Task: estimate the r2SCAN meta-GGA result for B33 ZrAl.
Answer: elastic constant (C11) 159 GPa, elastic constant (C12) 67.3 GPa, elastic constant (C13) 95.4 GPa, elastic constant (C22) 240 GPa, elastic constant (C23) 51.0 GPa and elastic constant (C33) 210 GPa

Q: What does HSE06 hybrid DFT give for C16H18Cu4I4N6 [P-1]?
A: The theoretical band gap is 1.85 eV.

Task: estimate the r2SCAN+U+rVV10 shifted to the HSE06 gap result for Na2PbVCl6 [R3].
Answer: refractive index at long wavelengths 1.83, electronic permittivity 3.34, refractive index at 589 nm 1.87, birefringence at long wavelengths 0.004, birefringence at 589 nm 0.002 and Abbe number 25

Task: estimate the r2SCAN meta-GGA result for Cr5Al [Cmmm].
Answer: wavelength (dip in reflectance) 520 nm and reflectance (dip in reflectance) 48 %